Formula	Case	Theory	Remark	C_Q(²H) [MHz]	η_Q
amorphous oxide with a metal composition of In:Ga:Zn = 1:1:2	H atom (of a hydroxyl; nearest O at 0.967 and 2.61 Å; its O has Zn at 2.14 Å (which has 5 O), In at 2.18 Å (6 O), In at 2.37 Å (6 O)) at interstitial H (charge +1; as a hydroxyl; nearest metals Zn at 2.5 Å, Zn at 2.6 Å, In at 2.7 Å, In at 2.8 Å and Ga at 2.9 Å)	HSE06 on r2SCAN geometries	such values missed their lab check, which had only other elements; a learned potential made the glass; includes a lasting rearrangement of the glass	0.303	0.03